First-principles data

We ran HSE06+rVV10 on r²SCAN+rVV10 geometries on single Rh atom on free-standing graphene with a six-atom vacancy (one ring removed) whose 6 edge atoms are substituted by O (remark: the same calculation in r2SCAN+rVV10 missed its lab check) and found that its depth of the deepest binding site below the free-atom energy (positive if bound) is 1.65 eV, its transition-state energy for penetration relative to the free atom is -0.10 eV, its energy at the most stable site relative to an adatom on the pristine sheet is -0.38 eV and its energy difference between the penetration transition state and an adatom on the pristine sheet, positive if the transition state is higher is 1.17 eV. We ran RPBE//r²SCAN+rVV10 on β-Si3N4(0001) with 6.0 NH2 and 6.0 NH per nm², after adsorbing 0.7 HCl per nm² (1.50 nm² cell) and found that its shift of the vacuum level from the unmodified surface, relative to the potential deep in the slab is 0.82 eV.